Calculated properties

We ran r²SCAN on AlCoIrPt [P4mm, no. 99] and found that its density of states N(E) averaged over approximately E<sub>F</sub> ± 0.4 eV is 0.570 states/eV per atom, its spin polarization near the Fermi level is -45.56 % and its max. atomic spin moment m<sub>s</sub> is 2.183 Bohr magnetons.
When a substitutional Mg impurity at the Ir site in D019 Ir<sub>3</sub>W (1 in 18) is calculated with HISS+SOC, the density of states N(E) averaged over approximately E<sub>F</sub> ± 0.4 eV is 0.403 states/eV per atom.
When a neutral La monovacancy (14-fold site) in Cu<sub>4</sub>La<sub>3</sub>P<sub>4</sub> [Immm, no. 71] (33-atom cell) is calculated with PBEsol, the density of states N(E) averaged over approximately E<sub>F</sub> ± 0.4 eV is 0.339 states/eV per atom.
We ran PBEsol on a neutral P-on-As antisite in ordered In<sub>0.25</sub>Al<sub>0.75</sub>P<sub>0.75</sub>As<sub>0.25</sub> [C2, no. 5] (48-atom cell) and found that its theoretical widest DOS gap near the Fermi level E<sub>F</sub> is 0.915 eV and its theoretical HOMO-LUMO gap is 0.915 eV.
When a (10-10)-oriented AlB<sub>6</sub>Hf<sub>2</sub> surface [P6/mmm, no. 191] (18.5 Å film) is calculated with PET-OMat-S (machine-learned potential), the γ<sub>surf</sub> is 2.97 J m-2.
We ran r2SCAN+rVV10 on CdZnTe2 [P1] and found that its theoretical widest DOS gap near the Fermi level E<sub>F</sub> is 1.368 eV and its theoretical HOMO-LUMO gap is 1.368 eV.
We ran PET-OMAD-S (machine-learned potential) on Ir<sub>5</sub>Pt [P4/mmm, no. 123] and found that its formation energy is 0.02 eV per atom.
We ran PBEsol on FeBiO4 [I41md] and found that its formation energy is -1.09 eV per atom.
We ran r²SCAN on a (001)-oriented AuV<sub>2</sub> surface [C2/m, no. 12] (11.8 Å film) and found that its density of states N(E) averaged over approximately E<sub>F</sub> ± 0.2 eV is 1.042 states/eV per atom.
When a (001)-oriented PtTa surface [Pmma, no. 51] (14.9 Å film) is calculated with HSE06, the density of states N(E) averaged over approximately E<sub>F</sub> ± 0.2 eV is 0.615 states/eV per atom.
When neutral H in an interstitial position in Ag<sub>6</sub>GaZn [P4/mmm, no. 123] (32-atom cell, from the pure elements) is calculated with r²SCAN, the energy of formation is 0.83 eV.
We ran r²SCAN on a substitutional vanadium impurity at the Y site (site 2 of 2) in Si<sub>3</sub>Y [I4/mmm, no. 139] (1 in 8) and found that its spin polarization near the Fermi level is 6.83 %.
When a thin film exposing the (010) face of Ru<sub>2</sub>Si (about 8 Å thick, with W for the outermost Ru) is calculated with r²SCAN, the density of states N(E) averaged over approximately E<sub>F</sub> ± 0.2 eV is 0.731 states/eV per atom.
We ran HISS on the (110) surface of Co3Ni2Si5 [P4/mmm] (3.9 Å film) (remark: doubtful) and found that its density of states N(E) averaged over approximately E<sub>F</sub> ± 0.2 eV is 0.284 states/eV per atom.
When AlBiO<sub>3</sub> [C2/m, no. 12] is calculated with MS1, the theoretical bandgap is 2.82 eV.
In the lab, undoped ZrSiO4 (amorphous) shows a band gap of 6.0 eV. When a substitutional Cu impurity at the Si site in scheelite-type zirconium silicate (1 in 4) is calculated with PBEsol, the theoretical widest DOS gap near the Fermi level E<sub>F</sub> is 3.587 eV and the theoretical HOMO-LUMO gap is 0.022 eV.
When a (100)-oriented Li<sub>2</sub>N<sub>5</sub>Ta<sub>3</sub> surface [C2/m, no. 12] (9.7 Å film) is calculated with r2SCAN+D3(BJ), the electron work function is 3.01 eV.
When a (10-10)-oriented CuInY surface [P-62m, no. 189] (12.9 Å film) is calculated with HISS (remark: doubtful: it includes the strain energy of another functional's geometry), the γ<sub>surf</sub> is 1.47 J m-2.
When a (100)-oriented In<sub>2</sub>MnO<sub>8</sub>Te surface [Cmmm, no. 65] (9.9 Å film) is calculated with GAM (remark: doubtful: it includes the strain energy of another functional's geometry), the γ<sub>surf</sub> is 1.45 J m-2.
We ran PBEsol on a neutral Ti monovacancy (site 2 of 2) in Hf<sub>3</sub>N<sub>8</sub>TaTi<sub>4</sub> [R-3m, no. 166] (32-atom cell) and found that its density of states N(E) averaged over approximately E<sub>F</sub> ± 0.4 eV is 0.337 states/eV per atom.
We ran PBEsol+DMFT on Ba2CuO4 [I4/mmm] and found that its maximum long-time d-shell magnetic moment in the paramagnetic phase is 0.026 Bohr magnetons and its maximum instantaneous local moment of a d shell is 0.887 Bohr magnetons.
When a substitutional Cr impurity at the Al site in AlCTi<sub>3</sub> [R-3m, no. 166] (1 in 7) is calculated with PBEsol, the ΔE<sub>sub</sub> is 2.19 eV.
When a substitutional Mg impurity at the Bi site in BiNa<sub>2</sub>Te<sub>4</sub>Y [P2/m, no. 10] (1 in 4) is calculated with r²SCAN, the unit-cell parameter a is 7.733 Å, the unit-cell edge length b is 4.363 Å, the c-axis length is 7.958 Å, the ⟨d⟩ from the doped site to its 6 NNs is 3.027 Å and the volume change per atom is -1.575 %.
We ran BEEF-vdW on AuBiIn [R-3m, no. 166] and found that its density of states N(E) averaged over approximately E<sub>F</sub> ± 0.2 eV is 0.379 states/eV per atom.
We ran HSE06 on a neutral Al-on-Ga antisite in a sheet of AlGaSe<sub>3</sub> (60-atom cell) and found that its theoretical widest DOS gap near the Fermi level E<sub>F</sub> is 2.977 eV and its theoretical HOMO-LUMO gap is 2.977 eV.
We ran LDA on an atomically thin sheet of GeSe<sub>3</sub>Sn [P-31m, no. 162] (1 layer) and found that its density of states N(E) averaged over approximately E<sub>F</sub> ± 0.2 eV is 0.533 states/eV per atom.
We ran PBEsol on Hg substituting for Zn in ZnAl2Te4 [I-4] (1 in 5) and found that its theoretical widest DOS gap near the Fermi level E<sub>F</sub> is 1.432 eV and its theoretical HOMO-LUMO gap is 1.432 eV.
When Ge<sub>2</sub>NiPd<sub>2</sub>V [P2<sub>1</sub>/m, no. 11] is calculated with HSE06, the theoretical bandgap is 0.00 eV.
We ran PBEsol on a (100)-oriented AlIrNiY<sub>2</sub> surface [Imm2, no. 44] (4.1 Å film) (remark: doubtful) and found that its density of states N(E) averaged over approximately E<sub>F</sub> ± 0.2 eV is 0.730 states/eV per atom.
We ran MACE-MPA-0 (machine-learned potential) on AsRhSr [P2<sub>1</sub>3, no. 198] and found that its bulk elastic modulus is 74 GPa.
We ran HSE06 on a (100)-oriented Au<sub>6</sub>MgPd surface [I4/mmm, no. 139] (4.0 Å film) and found that its density of states N(E) averaged over approximately E<sub>F</sub> ± 0.2 eV is 0.390 states/eV per atom.
We ran PBEsol on neutral interstitial O in copper(II) sulfate (CuSO<sub>4</sub>) [P-42c, no. 112] (24-atom cell) and found that its max. atomic spin moment m<sub>s</sub> is 0.614 Bohr magnetons.